DFT results

Within RPBE//rev-vdW-DF2, adsorbed layer of C atoms on Al-terminated Al3Ti(110) (1.4 nm² cell) (remark: not checked against measurements; the surface itself rearranges; at best metastable in rev-vdW-DF2; lies above a mixture of thinner and denser layers in rev-vdW-DF2) is found to have a mean formation energy per adsorbate (6.4 per nm², against CH4(g) and H2(g)) of 2.37 eV.
an adlayer of atomic Ni on Ni-terminated δ-Ni2Si(100) (axes b < a < c) (1.05 nm² cell) was studied in rev-vdW-DF2 (remark: not checked against measurements; lies above a mixture of thinner and denser layers in rev-vdW-DF2), where its mean formation energy per adsorbate (7.6 per nm², against Ni(s)) equals 0.23 eV, its mean formation energy per adsorbate (11.5 per nm², against Ni(s)) equals 0.28 eV, its mean formation energy per adsorbate (13.4 per nm², against Ni(s)) equals 0.26 eV and its mean formation energy per adsorbate (17.2 per nm², against Ni(s)) equals 0.21 eV.
CH3O/Ir(111) (1.03 nm² cell) was studied in optB88-vdW//rev-vdW-DF2 (remark: a forced packing, past saturation), where its mean formation energy per adsorbate (11.6 per nm², against CH4(g), H2O(g) and H2(g)) equals 1.74 eV.
adsorbed layer of F atoms on Al-terminated Al3Ta(110) (1.4 nm² cell) was studied in rev-vdW-DF2 (remark: not checked against measurements; the surface itself rearranges), where its mean formation energy per adsorbate (10.8 per nm², against F2(g)) equals -4.38 eV.
the SiH3* adlayer on C49-TiSi2(021) (Si termination, a < c < b) (1.36 nm² cell) was studied in rev-vdW-DF2 (remark: not checked against measurements; the surface itself rearranges; at best metastable in rev-vdW-DF2), where its mean formation energy per adsorbate (11.1 per nm², against SiH4(g) and H2(g)) equals 0.24 eV.
Within RPBE//rev-vdW-DF2, an adlayer of CH3CH(CH3)O on Si/Ti-terminated Ti5Si3(0001) (1.44 nm² cell) (remark: not checked against measurements; its magnetic state may differ from rev-vdW-DF2's; the program warned about an electronic state) is found to have a mean formation energy per adsorbate (5.6 per nm², against CH4(g), H2O(g) and H2(g)) of 2.26 eV.
H adlayer on the mixed Al/Ir-terminated IrAl(110) surface (1.02 nm² cell) was studied in r2SCAN+rVV10//rev-vdW-DF2 (remark: not checked against measurements), where its mean formation energy per adsorbate (15.6 per nm², against H2(g)) equals -0.67 eV, its mean formation energy per adsorbate (17.6 per nm², against H2(g)) equals -0.53 eV, its mean formation energy per adsorbate (21.5 per nm², against H2(g)) equals -0.31 eV and its mean formation energy per adsorbate (23.5 per nm², against H2(g)) equals -0.23 eV.
CH3O/Cu(111) (0.9 nm² cell) was studied in rev-vdW-DF2, where its mean formation energy per adsorbate (1.1 per nm², against CH4(g), H2O(g) and H2(g)) equals 0.90 eV, its mean formation energy per adsorbate (3.3 per nm², against CH4(g), H2O(g) and H2(g)) equals 0.94 eV, its mean formation energy per adsorbate (4.4 per nm², against CH4(g), H2O(g) and H2(g)) equals 0.96 eV, its mean formation energy per adsorbate (5.5 per nm², against CH4(g), H2O(g) and H2(g)) equals 0.99 eV, its mean formation energy per adsorbate (6.7 per nm², against CH4(g), H2O(g) and H2(g)) equals 1.02 eV and its mean formation energy per adsorbate (7.8 per nm², against CH4(g), H2O(g) and H2(g)) equals 1.06 eV.
Within optB88-vdW//rev-vdW-DF2, an adlayer of atomic I on Al-terminated NiAl(100) (1.0 nm² cell) (remark: not checked against measurements) is found to have a mean formation energy per adsorbate (1.0 per nm², against I2(g)) of -2.24 eV, a mean formation energy per adsorbate (2.0 per nm², against I2(g)) of -2.26 eV, a mean formation energy per adsorbate (3.0 per nm², against I2(g)) of -2.25 eV, a mean formation energy per adsorbate (4.0 per nm², against I2(g)) of -2.26 eV, a mean formation energy per adsorbate (5.0 per nm², against I2(g)) of -2.19 eV and a mean formation energy per adsorbate (6.0 per nm², against I2(g)) of -2.12 eV.
Within optB88-vdW//rev-vdW-DF2, an adlayer of MoCp on Mo(111) (1.55 nm² cell) (remark: not checked against measurements) is found to have a mean formation energy per adsorbate (0.6 per nm², against Mo(s), CH4(g) and H2(g)) of 3.36 eV, a mean formation energy per adsorbate (1.3 per nm², against Mo(s), CH4(g) and H2(g)) of 3.39 eV, a mean formation energy per adsorbate (1.9 per nm², against Mo(s), CH4(g) and H2(g)) of 3.52 eV, a mean formation energy per adsorbate (2.6 per nm², against Mo(s), CH4(g) and H2(g)) of 3.56 eV, a mean formation energy per adsorbate (3.2 per nm², against Mo(s), CH4(g) and H2(g)) of 3.86 eV and a mean formation energy per adsorbate (3.9 per nm², against Mo(s), CH4(g) and H2(g)) of 4.19 eV.
a Me-amd adlayer on Ru(10-11) (1.59 nm² cell, Me-amd: N,N'-dimethylacetamidinate) was studied in r2SCAN+rVV10//rev-vdW-DF2 (remark: not checked against measurements; at best metastable in rev-vdW-DF2; a forced packing, past saturation), where its mean formation energy per adsorbate (5.0 per nm², against CH4(g), NH3(g) and H2(g)) equals 4.63 eV.
Within rev-vdW-DF2, SiH/Rh(211) (1.07 nm² cell) (remark: lies above a mixture of thinner and denser layers in rev-vdW-DF2) is found to have a mean formation energy per adsorbate (13.1 per nm², against SiH4(g) and H2(g)) of -1.62 eV.
NH2/Pt(111) (1.29 nm² cell) was studied in RPBE//rev-vdW-DF2 (remark: the surface itself rearranges; at best metastable in rev-vdW-DF2), where its mean formation energy per adsorbate (14.0 per nm², against NH3(g) and H2(g)) equals 1.35 eV.
Within RPBE//rev-vdW-DF2, SiF adlayer on Si-terminated NiSi2(111) (1.15 nm² cell) (remark: not checked against measurements; the surface itself rearranges) is found to have a mean formation energy per adsorbate (11.3 per nm², against HF(g), SiH4(g) and H2(g)) of -0.66 eV.
W(110) with an adlayer of O atoms (1.14 nm² cell) was studied in optB88-vdW//rev-vdW-DF2, where its mean formation energy per adsorbate (0.9 per nm², against O2(g)) equals -4.31 eV, its mean formation energy per adsorbate (2.6 per nm², against O2(g)) equals -4.37 eV, its mean formation energy per adsorbate (5.3 per nm², against O2(g)) equals -4.37 eV, its mean formation energy per adsorbate (7.9 per nm², against O2(g)) equals -4.32 eV, its mean formation energy per adsorbate (10.5 per nm², against O2(g)) equals -4.25 eV and its mean formation energy per adsorbate (14.1 per nm², against O2(g)) equals -4.09 eV.
Within RPBE//rev-vdW-DF2, an adlayer of CHC on Si-terminated Mo5Si3(110) (1.01 nm² cell) (remark: not checked against measurements; the surface itself rearranges; at best metastable in rev-vdW-DF2; a forced packing, past saturation) is found to have a mean formation energy per adsorbate (12.9 per nm², against CH4(g) and H2(g)) of 4.78 eV.